Computed values

formula; symmetry; system; theory; remark; result
trigonal Te; P3121; Ge on Te's site, with the pure elements as reservoirs; r²SCAN+rVV10 with HSE06 band edges; "an unsure finite-size correction; not checked against measurements"; "formation energy ΔE_f with the Fermi level at the center of the bandgap 0.64 eV; energetically most favorable charge state, Fermi level halfway between VBM and CBM -2 e"
InN; -; point defect H_i, with the pure elements as reservoirs; rev-vdW-DF2 with HSE06 band edges; "an unsure finite-size correction; not checked against measurements"; "formation energy ΔE_f with the Fermi level at the center of the bandgap -0.41 eV; energetically most favorable charge state, Fermi level halfway between VBM and CBM 1 e"
ferroelectric LiNbO3; R3c; point defect P_Nb, with the pure elements as reservoirs; HSE06; "a hybrid suits this metal reservoir poorly; not checked against measurements"; "formation energy ΔE_f with the Fermi level at the center of the bandgap 3.40 eV; energetically most favorable charge state, Fermi level halfway between VBM and CBM 0.00 e; defect formation energy at the valence band maximum (q = +4) -3.97 eV; defect formation energy at the valence band maximum (q = +2) -0.39 eV; defect formation energy at the valence band maximum (q = 0) 3.40 eV"
cassiterite (SnO2); -; point defect P_i, with the pure elements as reservoirs; HSE06; "a lower state may be missing; an unsure finite-size correction; not checked against measurements"; "formation energy ΔE_f with the Fermi level at the center of the bandgap -2.48 eV; energetically most favorable charge state, Fermi level halfway between VBM and CBM 5 e; defect formation energy at the valence band maximum (q = +5) -9.64 eV"
HfSiO4; I41/amd; interstitial P, with the pure elements as reservoirs; HSE06; "a lower state may be missing; not checked against measurements"; "formation energy ΔE_f with the Fermi level at the center of the bandgap 6.42 eV; energetically most favorable charge state, Fermi level halfway between VBM and CBM 3 e; defect formation energy at the valence band maximum (q = +3) -4.40 eV; defect formation energy at the valence band maximum (q = +1) 3.13 eV; defect formation energy at the valence band maximum (q = -1) 11.85 eV; defect formation energy at the valence band maximum (q = -3) 22.33 eV"
α-Al2O3; R-3c; interstitial Ta, with the pure elements as reservoirs; rev-vdW-DF2 with HSE06 band edges; "a lower state may be missing; the guest may have taken a host atom's site; an unsure finite-size correction; not checked against measurements"; "formation energy ΔE_f with the Fermi level at the center of the bandgap 8.62 eV; energetically most favorable charge state, Fermi level halfway between VBM and CBM 4 e"
ordered Ga0.125Al0.875N; Cm; point defect Ge_Ga, an ordered alloy, with the pure elements as reservoirs; rev-vdW-DF2 with HSE06 band edges; not checked against measurements; "formation energy ΔE_f with the Fermi level at the center of the bandgap 0.91 eV; energetically most favorable charge state, Fermi level halfway between VBM and CBM 1 e"
zinc-blende GaAs; F-43m; Pb on Ga's site, with the pure elements as reservoirs; rev-vdW-DF2 with HSE06 band edges; not checked against measurements; "formation energy ΔE_f with the Fermi level at the center of the bandgap 1.76 eV; energetically most favorable charge state, Fermi level halfway between VBM and CBM 1 e"